non-crystalline InGaZnO₄, O atom (neighbours Ga at 1.89 Å (which has 4 O), Zn at 2.00 Å (4 O), Zn at 2.12 Å (4 O), Zn at 2.13 Å (4 O); 2.41 Å from the defect) at an O vacancy (charge 0; the missing O was bonded to 1 In and 3 Zn; nearest metals In at 1.5 Å, Zn at 2.0 Å, Zn at 2.1 Å, Zn at 2.2 Å and Ga at 3.9 Å) / DFT (r2SCAN) (remark: not checked against measurements; a learned potential made the glass; with the core hole its sign may differ) / initial-state ΔBE(O 1s) vs. the O mean in the defect-free film: 0.91 eV / initial-state oxygen 1s core-electron binding energy minus that of the same atom without the defect: 0.85 eV
gaseous Zn(CH2SiMe3)Cl, name: chloro(trimethylsilylmethyl)zinc / PBE0-D3(BJ)//ωB97X-D3(BJ) / VIE: 9.63 eV
one antimony atom incorporated on the molybdenum sublattice of Mo₃Si at 2.4 Å below the silicon-terminated (110) face / r2SCAN+rVV10 on rescaled rev-vdW-DF2 geometries (remark: the same calculation in rev-vdW-DF2 missed its lab check on pure metals; metastable, as a structure with a displaced host atom lies over 1 eV lower) / Sb-on-Mo defect formation energy E_f (chemical potentials: gas-phase SbH₃ − 3/2 H₂ for Sb, elemental solid for Mo): 1.94 eV / segregation energy relative to the equivalent site 4.1 Å below the surface (negative if this site is favored): 0.13 eV
helium–lutetium neutral-atom pair in isolation, lowest electronic state found, head-on collision, by centre-of-mass energy / scalar-relativistic Hartree-Fock (remark: not checked against measurements) / internuclear separation at closest approach for E = 1 eV: 1.855 Å / internuclear separation at closest approach for E = 3 eV: 1.536 Å / internuclear separation at closest approach for E = 10 eV: 1.229 Å / internuclear separation at closest approach for E = 30 eV: 0.945 Å / internuclear separation at closest approach for E = 100 eV: 0.662 Å / internuclear separation at closest approach for E = 300 eV: 0.4653 Å
pristine (101) facet of anatase TiO₂, surface O atom (bonded to 3 Ti; 0.6 Å below the surface's top heavy atom; one of 6 alike) / HSE06 ΔSCF on r2SCAN+rVV10 geometries / binding energy Eb of the oxygen 1s level with respect to the vacuum level on a scale anchored to one measured peak: 536.00 eV / ΔBE(O 1s) vs. the substrate peak: 0.36 eV
vanadium–lead neutral-atom pair in isolation, lowest electronic state found, relative to the separate atoms / scalar-relativistic Hartree-Fock (remark: not checked against measurements; lacks spin-orbit coupling, which matters here) / potential energy of interaction with the atoms 1 Å apart: 196.9 eV / potential energy of interaction with the atoms 1.1 Å apart: 133.5 eV / potential energy of interaction with the atoms 1.2 Å apart: 90.71 eV / potential energy of interaction with the atoms 1.3 Å apart: 61.70 eV / potential energy of interaction with the atoms 1.4 Å apart: 42.37 eV / potential energy of interaction with the atoms 1.5 Å apart: 29.27 eV
interstitial H in a stack of monoclinic HfO2(010) between TiN(001) electrodes with 7.5 more O per nm², 10.9 Å from the electrode's outer plane at interface 1, in the monoclinic HfO2, 9.4×10¹³ per cm² / LAK (remark: one site in one model; only one void was searched; not checked against measurements) / formation energy with EF at the electrode Fermi level, relative to H₂ molecules: 1.05 eV
gaseous WF2Cl3, name: trichlorodifluorotungsten / ωB97M-V//ωB97X-D3(BJ) (remark: not checked against measurements) / VIE: 9.38 eV / adiabatic ionization potential: 8.81 eV / EA_v: 2.79 eV / EA_ad: 3.20 eV / vertical detachment energy of the anion: 3.62 eV